tetragonal barium palladium antimonide (BaPd2Sb2) [#123] (-1% equibiaxial strain in (001)) was studied in LDA, where its average DOS within approximately ±0.2 eV of the Fermi level equals 0.450 states/eV per atom.
Within rSCAN, tetragonal Sn2NS [#123] is found to have an average DOS within approximately ±0.2 eV of the Fermi level of 0.569 states/eV per atom.
PtNi3Sn4 [R3m] was studied in PBE, where its average DOS within approximately ±0.2 eV of the Fermi level equals 0.391 states/eV per atom.
rhombohedral Nb2CSi [#166] (external pressure of 5 GPa) was studied in r²SCAN, where its average DOS within approximately ±0.2 eV of the Fermi level equals 0.565 states/eV per atom and its Fermi-surface average of vF equals 4.583 10⁵ m/s.
GeSi3C [Cm] was studied in PBE, where its average DOS within approximately ±0.2 eV of the Fermi level equals 0.044 states/eV per atom.
Within PBEsol, hexagonal Ba-Al-Sn compound BaAlSn [#187] (using the BaAlGe cell parameters) is found to have an average DOS within approximately ±0.2 eV of the Fermi level of 0.527 states/eV per atom, a Fermi-surface average of vF of 4.639 10⁵ m/s, a GH of 39.68 GPa, an E_Hill of 100.8 GPa, an elastic modulus C11 of 156.7 GPa and an elastic modulus C12 of 79.44 GPa.
Within PBEsol, monoclinic PbSiGe2 [#3] (using the SnSiGe2 cell parameters) is found to have an average DOS within approximately ±0.2 eV of the Fermi level of 0.393 states/eV per atom and a Fermi-surface average of vF of 10.29 10⁵ m/s.
CuAl2-type Ta2Ni [I4/mcm] was studied in r²SCAN+rVV10, where its average DOS within approximately ±0.2 eV of the Fermi level equals 0.888 states/eV per atom.
Ca2Pd2Ge [Fdd2] (-0.5% biaxial strain in the (100) plane) was studied in PBE (remark: doubtful), where its average DOS within approximately ±0.2 eV of the Fermi level equals 0.305 states/eV per atom.
Within LDA, cubic Sc-Ag-In compound ScAg2In [#225] is found to have an average DOS within approximately ±0.2 eV of the Fermi level of 0.411 states/eV per atom and a Fermi-surface average of vF of 6.150 10⁵ m/s.
trigonal HfTaCN [#156] was studied in PBE, where its average DOS within approximately ±0.2 eV of the Fermi level equals 0.691 states/eV per atom and its Fermi-surface average of vF equals 3.120 10⁵ m/s.
Within LDA, monoclinic Ir-Au-Ga-Al compound Ir2Au2Ga3Al3 [#6] (under uniaxial strain of -0.8% in the [001] direction) is found to have an average DOS within approximately ±0.2 eV of the Fermi level of 0.212 states/eV per atom, a strain energy of 0.552 meV atom⁻¹ and an axial stress under uniaxial loading (tensile positive) of -1.370 GPa.